Calculated properties

optB88-vdW//r²SCAN+rVV10 predicts that MoO2Cl2 adsorbed on a full inhibitor layer of methanethiol (bound by MeSH → CH3S* + ½ H2; 6.2 per nm²), less one molecule per cell, on bare TiN(100) surface (1.78 nm² periodic slab model) (remark: not checked against measurements) has an E_ads of the molecule (negative = bound) of -1.77 eV.

optB88-vdW//r²SCAN+rVV10 predicts that diethylzinc adsorbed on a full inhibitor layer of aniline (bound by aniline + OH* → C6H6N* + H2O; 4.2 per nm²) on amorphous HfO2 film surface with an areal OH density of 6.7/nm² (1.19 nm² periodic slab model) (remark: not checked against measurements; one patch of a glass that a learned potential made) has an E_ads of the molecule (negative = bound) of -0.68 eV.